DFT results

Mg2ZrRh [F-43m, no. 216], neutral magnesium vacancy (next to 4 Mg and 4 Zr), 32 atoms per supercell; HSE; density of states within about 0.4 eV of the Fermi level: 0.553 states/eV per atom
In6N5As [P31m, no. 157], neutral arsenic-on-indium antisite (site 2 of 3), 36-atom host supercell, chemical potentials taken from the elemental phases; PET-OMat-S (machine-learned potential); formation energy: 1.4 eV
Ag8In [I4/mmm, no. 139], (100)-oriented surface, d_slab = 13.0 Å; HSEsol; density of states within about 0.2 eV of the Fermi level: 0.255 states/eV per atom
Fe4PtNi [Pmmm], (110) surface, 8.3 Å film; HSE12s; calculated band gap: 0.0 eV
LiCaSn [P-6m2], (11-20) surface, 9.7 Å film; r²SCAN; electron affinity: 3.4 eV
LaRuCoB2 [I-4m2, no. 119], (100)-oriented surface, d_slab = 11.3 Å; HISS+SOC; density of states within about 0.2 eV of the Fermi level: 0.307 states/eV per atom
fcc cobalt; GGA-PBEsol; orbital moment of the most magnetic element: 0.068 μB
Sc5Si2Te2 [Cmce, no. 64]; r²SCAN; volume: 21 Å³/atom
ZrV6Sn4 [C2/m, no. 12], neutral vanadium-on-tin antisite (10-fold site), 33-atom host supercell, chemical potentials taken from the elemental phases; PET-MAD-S 1.6 (machine-learned potential); formation energy: 1.4 eV
FeCoNi2 [P-3m1, no. 164]; HSE (remark: doubtful: the run may have ended in a false, metastable or unconverged electronic or spin state); largest spin moment on one atom: 3.128 μB
Ta3NbCo12 [Cmmm, no. 65]; GGA-PBEsol; lattice constant a: 7.183 Å; lattice constant b: 10.15 Å; lattice constant c: 5.072 Å
calcium metavanadate [C2/c, no. 15], tungsten-for-vanadium substitution, 1-in-8 replacement; DD-RSH-CAM; calculated gap between filled and empty levels: 5.469 eV; net spin moment of the cell: 1 μB; largest spin moment on one atom: 0.800 μB
BeZnS2 [Pna2_1, no. 33], aluminum-for-zinc substitution, 1-in-8 replacement; r²SCAN+D3(BJ); substitution energy: 1.9 eV
Zr2TaS6, neutral tantalum-on-zirconium antisite in a sheet, 27-atom host supercell, chemical potentials taken from the elemental phases; GGA-PBEsol (remark: doubtful: this method may have relaxed the cell to another structure than the given one); formation energy: 1.7 eV
V4Pt5Au [P4/mmm]; PBEsol+DMFT; calculated band gap: 0.0 eV
MgRuGa, (100)-oriented slab, approximately 10 Å thick, indexed in the unit cell of the ordered structure; r²SCAN; work function: 4.3 eV
CsRb4I5 [Immm, no. 71], selenium-for-iodine substitution (site 1 of 3), 1-in-15 replacement; HSE (remark: doubtful: two programs disagree under PBEsol); largest spin moment on one atom: 0.867 μB
Sr4PbS5 [I4/m]; PET-OMat-S (machine-learned potential); shear modulus (Hill average): 31.13 GPa; Young's modulus (Hill average): 77.15 GPa; elastic constant C11: 102.5 GPa; elastic constant C12: 26.64 GPa; elastic constant C13: 18.56 GPa; elastic constant C33: 110.7 GPa
FeCoNi2Pt4 [I4/mmm, no. 139]; r²SCAN; formation energy: -0.2 eV/atom
Ta4WC2N3 [Cm, no. 8], neutral carbon-on-nitrogen antisite (site 1 of 3), 30 atoms per supercell; r²SCAN; density of states within about 0.4 eV of the Fermi level: 0.359 states/eV per atom
SrCa2LaRu [P4/mmm, no. 123], neutral lanthanum vacancy, 30-atom host supercell, chemical potentials taken from the elemental phases; GGA-PBEsol; formation energy: 2.2 eV
FeIr2Ni [I-4m2, no. 119], (100)-oriented surface, d_slab = 5.5 Å; GGA-PBEsol; density of states within about 0.2 eV of the Fermi level: 1.397 states/eV per atom; spin polarisation near the Fermi level: -7.20 %; largest spin moment on one atom: 2.950 μB
V2TiMoO8 [Immm, no. 71]; CHGNet 0.3.0 (machine-learned potential); lowest optical phonon at the zone centre (negative if imaginary): 40.78 cm⁻¹
Ba2Sr8Mg [C2/m, no. 12], (100)-oriented surface, d_slab = 8.3 Å; HSE12s; work function: 2.4 eV